Calculated properties

## Nb3Sb2S6 (P63/mcm)
r²SCAN results
partial DOS of Nb 4d states at EF per eV and Nb atom: 0.91
partial DOS of Sb 5s states at EF per eV and Sb atom: 0.046
partial DOS of Sb 5p states at EF per eV and Sb atom: 0.28
partial DOS of S 3p states at EF per eV and S atom: 0.11

## Fe2WGa (Fm-3m)
r²SCAN results
imaginary part of the interband dielectric function at 3 eV: 26
imaginary part of the interband dielectric function at 5 eV: 10

## PbEuI4 (P2/m)
r2SCAN+rVV10 results
conduction-band mass along the layers: 0.42 m0
DOS effective mass md* of the conduction band: 0.93 m0
NC (300 K): 2.2e+19 cm⁻³
energy separation to the next conduction band of the same spin: 0.43 eV
energy offset to the CBM of the other spin channel: 0.03 eV
hole mass: 30 m0

## Pu₃Br₃Cl₅ (P6̄2m)
r2SCAN+rVV10 results
Pu-projected spin moment magnitude from a calculation with spin-orbit coupling: 4.86 Bohr magnetons

## C₆H₁₁NO (C2/c)
r2SCAN+rVV10 results
stiffness matrix element C11: 15.4 GPa
stiffness matrix element C12: 8.3 GPa
stiffness matrix element C13: 8.6 GPa
stiffness matrix element C22: 14.6 GPa
stiffness matrix element C23: 11.1 GPa
stiffness matrix element C33: 19.2 GPa

## Ca₃Al₂P₄ (Pnnm)
r²SCAN results
stiffness matrix element C11: 58.8 GPa
stiffness matrix element C12: 40.3 GPa
stiffness matrix element C13: 34.7 GPa
stiffness matrix element C22: 130 GPa
stiffness matrix element C23: 38.3 GPa
stiffness matrix element C33: 144 GPa

## SrBiRhO₆ (P3̄1c)
r²SCAN results
6s-projected electron count per Bi site in the occupied bands: 1.1
centre of gravity of the occupied Bi 6s states with respect to the Fermi energy: -9.22 eV
6p-projected electron count per Bi site in the occupied bands: 1.1
centre of gravity of the occupied Bi 6p states with respect to the Fermi energy: -4.62 eV
4d-projected electron count per Rh site in the occupied bands: 6.6
centre of gravity of the occupied Rh 4d states with respect to the Fermi energy: -4.38 eV

## LaY₅Te₆ (C2/m)
r2SCAN+rVV10 results
ratio of absorption cross-section to particle volume for a small sphere suspended in water at wavelengths of 400 to 700 nm: 28 μm²/μm³
ratio of absorption cross-section to particle volume for a small sphere suspended in water at wavelengths of 700 to 1350 nm: 17 μm²/μm³

## TiV2Sn (Ama2)
r²SCAN results
bandgap calculated with spin–orbit coupling (SOC): 0.00 eV

## MnFeRhSi (F-43m)
r²SCAN results
imaginary part of the interband dielectric function at 0.5 eV: 72
imaginary part of the interband dielectric function at 0.75 eV: 48
imaginary part of the interband dielectric function at 1 eV: 32
imaginary part of the interband dielectric function at 1.25 eV: 25
imaginary part of the interband dielectric function at 1.5 eV: 22
imaginary part of the interband dielectric function at 2 eV: 19

## ZrTi₂Fe₄As₄ (Pm)
r²SCAN results
4s-projected electron count per As site in the occupied bands: 1.6
centre of gravity of the occupied As 4s states with respect to the Fermi energy: -12.19 eV
4p-projected electron count per As site in the occupied bands: 3.9
centre of gravity of the occupied As 4p states with respect to the Fermi energy: -4.32 eV

## Ag₅Al₄ (I4/mmm)
r²SCAN results
unscreened Drude plasma frequency ħω_p: 5.98 eV
smallest principal Drude plasma energy ħω_p: 5.10 eV
lowest plasmon frequency: 12.98 eV
plasmonic quality factor −ε1/ε2 at 633 nm: 1.0
solar absorptance of an opaque sample: 24 %
luminous transmittance of a 10 nm thick film: 23 %